compound & method & remark & result \\
\hline
VTe2 contact to 1L-ZrNCl & r²SCAN+rVV10 & - & work of adhesion W_adh for rigid separation 0.257 J/m²; interlayer spacing at the contact 3.409 Å; WF of the contact 4.831 eV; vacuum level change (sheet-covered minus bare surface) -0.012 eV \\
Si(110) contacted by VSi2, with interfacial Sc & r²SCAN with HSE06 band edges & this method failed its lab check & n-type SBH 0.30 eV; p-type SBH 0.82 eV \\
tetragonal AgLaOS(102)/cubic InP(110) interface & r²SCAN+rVV10 with HSE06 band edges & - & barrier height for holes going from AgLaOS to InP -0.61 eV; barrier height for electrons going from InP to AgLaOS 0.40 eV \\
4H-SiC channel with an amorphous Hf0.9Sr0.1O1.63N0.18 dielectric & r²SCAN & a learned potential made the glass & dielectric film density 8.481 g/cm3; optical permittivity of the dielectric 4.201 \\